Computed values

AlN in the flat-layer P6_3/mmc-type hexagonal structure (planarity imposed), 50% of cation sites occupied by Sc, epitaxially strained to the (0001) plane of the wurtzite phase at -1% biaxial strain, single Al24Sc24N48 SQS by r²SCAN+rVV10 -> effective coordination number of aluminum 3.7, average length of bonds to Al 1.889 Å, effective coordination number of scandium 4.5, average length of bonds to Sc 2.069 Å, effective coordination number of nitrogen 3.9, average length of bonds to N 1.967 Å
wurtzite AlN with Sc on 33.3% of the cation sites, (0001) film at -3% biaxial strain, one quasi-random Al32Sc16N48 cell by r²SCAN+rVV10 -> effective coordination number of aluminum 4.0, average length of bonds to Al 1.886 Å, effective coordination number of scandium 4.0, average length of bonds to Sc 2.049 Å, effective coordination number of nitrogen 3.8, average length of bonds to N 1.923 Å